First-principles data

| Formula | System | Theory | Substitution energy [eV] |
|---|---|---|---|
| coloradoite (mercuric telluride) | substitutional Co on the Hg site (Co_Hg), on 1 of 16 sublattice sites | DFT-r2SCAN | 0.45 |